Calculated properties

r²SCAN+rVV10 run on low-cristobalite SiO₂(101) carrying 4.9 single silanol (≡Si–OH) sites per nm², etch step (*NH)2(*O)SiF + HF(g) + NH3(g) → (*NH)2SiF2 + *OH + NH3(g) (HF breaking the Si-O back bond, with NH3 as the proton's relay; NH in place of two of the site's O neighbours), cell area 1.63 nm² (remark: a proton is already shared or passed in the adsorbed state; the saddle covers only a later part of the step) finished: ZPE(TS) − ZPE(adsorbed reactant) = -0.01 eV